## Nb4N3 [No. 139], copper diffusing by the vacancy mechanism, substituting for Nb, as a complex with a vacant Nb site
r2SCAN results
remark: not checked against measurements
Eb(solute–vacancy), with Eb > 0 for attraction: 0.30 eV

## TiN [No. 225], cobalt diffusing by the vacancy mechanism, substituting for Ti, as a complex with a vacant Ti site
r2SCAN results
remark: not checked against measurements
Eb(solute–vacancy), with Eb > 0 for attraction: 0.03 eV

## WSi2 [No. 139], copper diffusing by the vacancy mechanism, substituting for W, as a complex with a vacant W site
PBEsol on r2SCAN geometries results
remark: not checked against measurements; may not be converged with the cell's size
Eb(solute–vacancy), with Eb > 0 for attraction: 0.31 eV

## Ti3SiC2 [No. 194], copper diffusing by the vacancy mechanism, substituting for Si, as a complex with a vacant Si site
r2SCAN results
remark: not checked against measurements
Eb(solute–vacancy), with Eb > 0 for attraction: -0.02 eV

## NiAl [No. 221], tantalum diffusing by the vacancy mechanism, substituting for Al, as a complex with a vacant Al site
optB86b-vdW on r2SCAN geometries results
remark: not checked against measurements
Eb(solute–vacancy), with Eb > 0 for attraction: 0.34 eV

## TiAlN2 [No. 141], ruthenium diffusing by the vacancy mechanism, ordered alloy, substitutional on the N site, paired with a N vacancy
RPBE on r2SCAN geometries results
remark: not checked against measurements
Eb(solute–vacancy), with Eb > 0 for attraction: 1.14 eV

## MoSi2 [I4/mmm], Na migration by the vacancy mechanism, on Si's site, paired with a vacancy of Si
PBEsol on r2SCAN geometries results
remark: not checked against measurements; may not be converged with the cell's size
Eb(solute–vacancy), with Eb > 0 for attraction: -0.01 eV

## Al3Sc [Pm-3m], Ge migration by the vacancy mechanism, on Al's site, paired with a vacancy of Al
PBEsol on r2SCAN geometries results
remark: not checked against measurements
Eb(solute–vacancy), with Eb > 0 for attraction: 0.24 eV

## NbB2 [P6/mmm], Cu migration by the vacancy mechanism, on Nb's site, paired with a vacancy of Nb
optB86b-vdW on r2SCAN geometries results
remark: not checked against measurements
Eb(solute–vacancy), with Eb > 0 for attraction: 0.10 eV

## NbC [No. 225], ruthenium diffusing by the vacancy mechanism, substituting for C, as a complex with a vacant C site
r2SCAN results
remark: not checked against measurements
Eb(solute–vacancy), with Eb > 0 for attraction: 0.01 eV

## ZrN [No. 225], silicon diffusing by the vacancy mechanism, substituting for N, as a complex with a vacant N site
PBEsol on r2SCAN geometries results
remark: not checked against measurements
Eb(solute–vacancy), with Eb > 0 for attraction: 0.18 eV

## Ti2N [No. 136], manganese diffusing by the vacancy mechanism, substituting for Ti, as a complex with a vacant Ti site
RPBE on r2SCAN geometries results
remark: not checked against measurements
Eb(solute–vacancy), with Eb > 0 for attraction: 0.28 eV